First-principles data

| Formula | Case | Method | Distance from the Sn atom to its nearest neighbour, Ga (charge +1) [Å] | Displacement of the Sn atom from the lattice site (charge +1) [Å] | Distance from the Sn atom to its nearest neighbour, Ga (charge 0) [Å] | Displacement of the Sn atom from the lattice site (charge 0) [Å] | Distance from the Sn atom to its nearest neighbour, Ga (charge -1) [Å] | Displacement of the Sn atom from the lattice site (charge -1) [Å] |
|---|---|---|---|---|---|---|---|---|
| cubic GaP | Sn substitutional on P | DD-RSH-CAM | 2.51 | 0.09 | 2.50 | 0.03 | 2.50 | 0.02 |